{"compound": "F-terminated Si(100)-(2×1) (one F per dimer atom)", "system": "etch step (*Si)SnF3 + F2(g) → *SiF + SnF4(g) (F2 breaking the last Sn-Si back bond; once the site has reacted with 2 F2; Sn in place of the reacting Si atom), 1.18 nm² slab model", "method": "HSE06-D3(BJ)//r2SCAN+rVV10", "remark": "its k-points omit Γ, so the gap may be too wide", "computed gap between the highest occupied and lowest unoccupied levels of the thin slab before reaction, including surface states [eV]": 2.09, "slab HOMO energy vs. vacuum before the reaction step [eV]": -7.54, "vacuum-aligned LUMO level of the starting slab [eV]": -5.46}
{"compound": "α-cristobalite SiO2(101) with a single-silanol surface concentration of 4.9 × 10¹⁴ cm⁻²", "system": "reaction O-H* + TiF4 → O-TiF3* + HF (first ligand exchange), lateral cell size 1.63 nm²", "method": "HSE06-D3(BJ)//r2SCAN+rVV10", "computed gap between the highest occupied and lowest unoccupied levels of the unreacted thin slab (surface states included) [eV]": 7.75, "slab HOMO energy vs. vacuum before reaction [eV]": -9.19, "E_LUMO − E_vac of the slab before reaction [eV]": -1.44, "computed band gap of the thin slab at the transition state (surface states included) [eV]": 6.13, "computed thin-slab Eg including surface states after reaction and desorption of any gaseous byproduct [eV]": 5.88, "vacuum-aligned highest occupied eigenvalue of the slab in the final state without any gas-phase product [eV]": -9.33}
{"compound": "(0001) surface of β-Si3N4 terminated by NH2 (6.0 nm⁻²) and NH (6.0 nm⁻²)", "system": "etch step (*N)2(*NH)Si(OCH3) + H2O(g) → (*N)2Si(OCH3)(OH)···*NH2 (H2O adding across the Si-N back bond (to *NH)), 1.50 nm² slab model", "method": "HSE06-D3(BJ)//r2SCAN+rVV10", "computed gap between the highest occupied and lowest unoccupied levels of the thin slab before reaction, including surface states [eV]": 4.23, "slab HOMO energy vs. vacuum before the reaction step [eV]": -4.88, "vacuum-aligned LUMO level of the starting slab [eV]": -0.65, "computed thin-slab band gap including surface states at the transition state [eV]": 4.29, "computed thin-slab energy gap with the products still on the surface, taking surface states into account [eV]": 4.29}
{"compound": "slab of AlN(0001) with H2O on one quarter of the topmost Al atoms and OH on all the others", "system": "etch step *Al + *OH + HBr(g) → *Al-Br + H2O(g) (HBr turning OH into H2O), 1.00 nm² slab model", "method": "r2SCAN+rVV10", "remark": "one edge is a state of the slab's back; other bonds change too; the polar slab has an unscreened field; the surface is metastable, as it has a lower form", "computed Eg (thin slab with surface states, after the step, any gaseous product desorbed) [eV]": 3.22}
{"compound": "clean (101) surface of TiO2 (anatase, I4_1/amd)", "system": "etch step COF2(g) → COF (on 1 O and 1 Ti) + F (on 1 Ti) (COF2 breaking its C-F bond), 1.16 nm² slab model", "method": "HSE06-D3(BJ)//r2SCAN+rVV10", "remark": "the saddle covers only a later part of the step", "computed thin-slab band gap including surface states at the transition state [eV]": 4.01}
{"compound": "Si0.5Ge0.5(100) surface with OH on the Si atom and H on the Ge atom of every dimer, on alternating sides of the dimer row", "system": "etch step (*Ge)(*GeH)(*Si)Si(OH) + H2O(g) → (*Ge)(*Si)Si(OH)2 + *GeH2 (H2O breaking the Si-Ge dimer bond), Si site with initial bond lengths Si–O 1.66 Å, Si–Si 2.36 Å, Si–Ge 2.40 and 2.46 Å, cleavage of the 2.46 Å bond, 1.22 nm² surface cell", "method": "HSE06-D3(BJ)//r2SCAN+rVV10", "remark": "its k-points omit Γ, so the gap may be too wide; one random arrangement of the alloy", "computed gap between the highest occupied and lowest unoccupied levels of the thin slab before reaction, including surface states [eV]": 1.89, "slab HOMO energy vs. vacuum before the reaction step [eV]": -4.99, "vacuum-aligned LUMO level of the starting slab [eV]": -3.10, "computed thin-slab band gap including surface states at the transition state [eV]": 1.87, "computed thin-slab energy gap with the products still on the surface, taking surface states into account [eV]": 1.95}
{"compound": "hydrogen-covered (11-20) surface of 4H-SiC", "system": "neutral Ge atom on Si's site, lateral cell size 1.07 nm²", "method": "HSE06-D3(BJ)//r2SCAN+rVV10", "remark": "its k-points omit Γ, so the gap may be too wide", "computed gap of the thin slab with its surface states (with Ge in the third atomic layer) [eV]": 4.13, "highest occupied level of the slab (with Ge in the third atomic layer, relative to vacuum) [eV]": -5.83, "lowest unoccupied level of the slab (with Ge in the third atomic layer, relative to vacuum) [eV]": -1.70, "computed gap of the thin slab with its surface states (with Ge in the fourth atomic layer) [eV]": 4.13, "highest occupied level of the slab (with Ge in the fourth atomic layer, relative to vacuum) [eV]": -5.82, "lowest unoccupied level of the slab (with Ge in the fourth atomic layer, relative to vacuum) [eV]": -1.69}